Simulation summary

Compound	Symmetry	Theory	Result	expt.
cesium lithium silver telluride Cs₃LiAg₂Te₃	#63	r2SCAN, of the electrons alone, at long wavelengths	n_max − n_min 0.382; index of refraction 2.255	-
cesium nickel iodide Cs₂NiI₆	#139	r2SCAN, of the electrons alone, at long wavelengths	n_max − n_min 2.061; index of refraction 3.159	-
TaO2F	P4/mmm	HSE06, of the electrons alone, at long wavelengths	n_max − n_min 0.527; index of refraction 1.960	-
orthorhombic CaCl₂	#58	r2SCAN, of the electrons alone	n_max − n_min 0.024; index of refraction 1.646	refractive index = 1.605 (hydrophilite, at 589 nm)
cesium strontium iodide CsSrI₃	#63	r2SCAN, of the electrons alone	n_max − n_min 0.014; index of refraction 1.798	-
LiF	I41md	r2SCAN, of the electrons alone, at long wavelengths	n_max − n_min 0.007; index of refraction 1.299	LiF (Fm-3m): refractive index = 1.3943 (single crystal, at 589 nm)
Na₂PdTeSe	#36	r2SCAN, of the electrons alone	n_max − n_min 1.204	-
RbTlSb₂Te₄	#166	r2SCAN, of the electrons alone	n_max − n_min 1.555; index of refraction 4.161	-
TlCuI2	I4/mcm	r2SCAN, of the electrons alone	n_max − n_min 0.089; index of refraction 2.619	-
Sn₃S₂Br₂	#12	r2SCAN, of the electrons alone, at long wavelengths	n_max − n_min 0.242; index of refraction 2.931	-
Zn(OH)Br	#33	r2SCAN, of the electrons alone, at long wavelengths	n_max − n_min 0.074; index of refraction 1.761	-
rubidium hafnium oxide Rb₂Hf₃O₇	#10	r2SCAN, of the electrons alone, at long wavelengths	n_max − n_min 0.251; index of refraction 1.819	-
sodium iodide NaI	#194	r2SCAN, of the electrons alone, at long wavelengths	n_max − n_min 0.061; index of refraction 1.642	NaI (Fm-3m): refractive index = 1.85 (emission peak 415 nm)
lead iodide PbI₂	#141	r2SCAN, of the electrons alone	n_max − n_min 0.412; index of refraction 2.609	PbI2 (P-3m1): refractive index = 2.7
lead bismuth selenide PbBi₂Se₄	#166	r2SCAN, of the electrons alone, at long wavelengths	n_max − n_min 0.660; index of refraction 4.006	-
lithium thallium indium fluoride LiTl₂InF₆	#225	HSE06, of the electrons alone, at long wavelengths	n_max − n_min 0.000; index of refraction 1.690	-